Calculated properties

1. TiTa2NbO8 (Immm), +1% uniaxial strain along [100]: r2SCAN cell volume per atom 11.5 Å³/atom
2. Rh3Si2 (P-3m1): PBEsol cell volume per atom 13.8 Å³/atom